compound & space group & theory & G-modulus [GPa] & Young's modulus [GPa] \\
\hline
tetragonal Mg$_{34}$SiTe$_{36}$ & P$\bar{4}$m2 & r2SCAN+rVV10 & 13 & 35 \\
rhombohedral Li$_6$PbCd$_2$O$_6$ & R$\bar{3}$ & r2SCAN meta-GGA & 53 & 134 \\
orthorhombic Te$_2$SO$_7$ & Pmn2$_1$ & r2SCAN+D4 & 22 & 54 \\
tetragonal TiNb$_3$Al$_8$ & P4mm & r2SCAN meta-GGA & 101 & 242 \\